Computed values

BEEF-vdW gives CaAuSb (P63mc) (remark: without LO-TO splitting) a top zone-centre optical mode of 195 1/cm.
HSE12 gives W3Zn2CdIn6 intermetallic (Fmmm) a calculated Eg of 0.00 eV.
PBEsol predicts that lithium barium nitride (Li4BaN2) (I41/amd) has a volume per atom of 14.5 Å³/atom.
r²SCAN+D3(BJ)-ATM gives SrAu2Zn intermetallic (R-3m) (cell parameters taken from SrRh2Zn) a near-Fermi-level density of states (DOS, window half-width ≈ 0.2 eV) of 0.369 states/eV per atom and a mean carrier speed at the Fermi energy of 8.249 10⁵ m/s.
rev-vdW-DF2 gives MgGeAs2 (Pna21) a calculated min. direct gap of 0.760 eV.
r²SCAN predicts that Ba2 Cr1 O6 Sb1 (Fm-3m) (+1.5% (111) biaxial strain, out-of-plane dimension fixed) (remark: without LO-TO splitting) has a top zone-centre optical mode of 708 1/cm.
PBEsol predicts that Zr3Pt4As4 (I-42m) has a calculated Eg of 0.35 eV.
r²SCAN predicts that calcium scandium copper silicide (CaScCu2Si2) (P-3m1) has a ρ of 4.227 g/cm³, an average nearest-neighbor distance ⟨dNN⟩ of 2.585 Å, an a-axis length of 4.149 Å, a c lattice constant of 7.069 Å and a mean distance between the silicon site and the 3 closest atoms of 2.398 Å.
GW (G0W0 from r²SCAN) gives magnesium cadmium zinc selenide (Mg2CdZn2Se5) (R3m) (+1.5% (0001) biaxial strain) a calculated Eg of 2.43 eV.
HSE06 predicts that Zr2TiCu2In3 intermetallic (Amm2) has a formation energy from the elements of -0.26 eV/atom.
r²SCAN gives 3R-InCuO2 a formation energy from the elements of -1.35 eV/atom.
r²SCAN gives cubic titanium carbide (uniaxial strain ∥ [111]: -1%) a lowest q = 0 optical phonon frequency ν_opt (minus sign if imaginary) of 509.2 1/cm.